Formula  System  Functional  Remark  Result
C54-TiSi2(111) slab with one Sc atom substituted at the Ti site 1.0 Å below its Si-terminated surface  indexed with a < b < c  rev-vdW-DF2  this method missed its lab check on pure metals; the clean surface is partly reconstructed  Sc_Ti defect formation energy with chemical potentials from solid Sc and solid Ti 0.05 eV; solute segregation energy (zero at the corresponding site 4.7 Å deep, negative where this site is more stable) -0.57 eV
H in place of one Zr atom 4.6 Å below the Si-terminated ZrSi2(021) surface  axes c < a < b, H sits at the side of the vacancy, whose formation is included  RPBE on rescaled rev-vdW-DF2 geometries  the same calculation in rev-vdW-DF2 missed its lab check on pure metals  replacement energy of Zr by H, with ½ H2(g) as the H source and solid Zr as the Zr reservoir 4.45 eV
Ga_Si in TiSi(210) (Si/Ti-terminated, site depth 0.7 Å)  a > c > b  rev-vdW-DF2  this method missed its lab check on pure metals  formation energy of substitutional Ga at the Si site relative to GaH3(g) − 3/2 H2(g) and Si(s) -0.90 eV; solute segregation energy (zero at the corresponding site 5.0 Å deep, negative where this site is more stable) -0.01 eV
substitutional Ag impurity at a lattice site 4.6 Å beneath the (100) surface of Mo  -  rev-vdW-DF2  this method missed its lab check on pure metals  Ag_Mo defect formation energy with chemical potentials from solid Ag and solid Mo 2.00 eV
substitutional Rh impurity at a lattice site 2.3 Å beneath the (111) surface of Pd  -  rev-vdW-DF2  this method missed its lab check on pure metals  Rh_Pd defect formation energy with chemical potentials from solid Rh and solid Pd 0.28 eV; solute segregation energy (zero at the corresponding site 4.5 Å deep, negative where this site is more stable) 0.01 eV